First-principles data

[DFT-LDA] TiCoPtGa in I-4m2, 8 GPa: computed electronic band gap = 0.00 eV